Calculated properties

Crystal	Case	Theory	Remark	Result
wurtzite AlN with 8.33% Y on the cation sublattice	(0001) film at +3% biaxial strain, one quasi-random Al44Y4N48 cell, uniform polarization reversal through the layered hexagonal structure	GGA-PBEsol	-	spontaneous polarization P<sub>s</sub> (half the switched charge along c) 109.8 μC cm⁻²
amorphous multicomponent oxide with In, Ga and Zn cations in a mole ratio of 1:3:6	Zn atom (neighbours O at 2.01, 2.02 and 2.06 Å; H at 1.69 Å; nearest metal Zn at 2.88 Å; 1.69 Å from the defect) at an O vacancy holding one H (charge +1; as H on metal; the missing O was bonded to 1 Ga and 3 Zn; nearest metals Zn at 1.8 Å, Zn at 1.8 Å, Zn at 2.7 Å, Zn at 2.9 Å and Ga at 2.9 Å)	HSE06 on r²SCAN geometries	such values missed their lab check; a learned potential made the glass; includes a lasting rearrangement of the glass	nuclear quadrupole coupling constant C_Q of ⁶⁷Zn 23.5 MHz; electric field gradient asymmetry parameter 0.35